Crystal; Symmetry; Case; Theory; Remark; Result
Ge2 O8 Si1 Sn1; P2/m; -0.5% (001) biaxial strain; MACE-MPA-0 (machine-learned potential); -; mean atomic volume 9.9 A^3/atom
Cu2 Mn3 O5; R-3m; -; PBE+U; -; "density of states N(E) averaged over approximately E_F ± 0.2 eV 0.372 states/eV per atom; spin polarisation near the Fermi level 100 %; highest spin moment of any atom 4.421 Bohr magnetons"
Al4 As1 P1 Sb2; Cm; -1% (100) biaxial strain; GGA-PBEsol; -; "harmonic mean of the directional hole effective masses 0.215 mₑ; energy relative to the unstrained structure 2.212 meV per atom; ⟨σ_∥⟩ (tension positive) -1.382 GPa"
C8 Si7 Sn1; P3m1; -2.4% (0001) biaxial strain; r²SCAN; -; mean atomic volume 10.5 A^3/atom
Al3 As1 P2; Imm2; -; PET-OMat-S+D3(BJ) (machine-learned potential); -; mean atomic volume 21.0 A^3/atom
Al5 Ni1 Pt4; P3m1; -; GGA-PBE; -; "crystallographic density D_x 9.522 g/cm^3; mean distance to the closest neighbouring atom 2.516 angstrom; unit-cell parameter a 3.911 angstrom; unit-cell edge length c 12.82 angstrom; Al-site bond distance averaged over the first neighbor shell 2.606 angstrom"
Al1 Ga1 N2; Pmc21; uniaxial strain ∥ [010]: -2%; GGA-PBEsol; without LO-TO splitting; highest optical phonon frequency at Γ 722 cm-1
YSbTe2Se; -; sheet; HSE; -; theoretical smallest valence-to-conduction band gap at the same k-point 1.607 eV